formula	case	theory	remark	In 1s XPS binding energy shift (initial-state approximation) referenced to the mean of all In sites in the defect-free film [eV]	defect-induced initial-state shift in the In 1s binding energy of the same atom [eV]
a-InGaZnO₄ (cooling rate 270 K/ps)	In atom (with a share of the trapped electrons; neighbours O at 2.22, 2.32 and 2.34 Å; nearest metal Zn at 2.77 Å; 4.44 Å from the defect) at interstitial H (charge -1; as a hydroxyl; nearest metals Ga at 2.4 Å, In at 2.5 Å, Zn at 2.5 Å, In at 2.8 Å and In at 2.8 Å)	r²SCAN	not checked against measurements; a learned potential made the glass; metals trap two of the electrons, and in HSE06 such forms are almost never as stable as charge +1; includes a lasting rearrangement of the glass; without the cell's charged background, about 0.2 eV higher per unit of positive charge; with the core hole its sign may differ	0.33	0.04